Simulation summary

Ga$_8$Se$_5$S$_3$, freestanding sheet
functional: PET-MAD-S 1.6 (machine-learned potential)
remark: doubtful: the cell and its end members may not have kept one structure
mixing energy relative to isostructural GaS and GaSe sheets: 6.077 meV atom⁻¹